compound & case & functional & remark & band centre of the lowest spin-majority W d band within the conduction band, measured from the valence band maximum [eV] & lower edge of the lowest majority-spin W d band in the conduction band relative to the VBM [eV] & upper band edge of the lowest majority-channel W d state in the conduction band relative to the VBM [eV] & lowest majority-spin W d-level occupancy in the CB [%] & PDOS weight on W of the lowest majority-spin W-d conduction-band level [%] \\
\hline
InGaZnO4 (R3m) with W on 4% of the Ga sites (4.9×10²⁰ cm⁻³) & crystal with Ga and Zn in separate layers, periodic array of neutral dopants, at the undoped r2SCAN lattice, site symmetry 3m, no spin-orbit coupling & LAK on r2SCAN geometries & not checked against measurements; another form is close in energy, and other methods may prefer it & 2.19 & 2.18 & 2.19 & 100 & 71 \\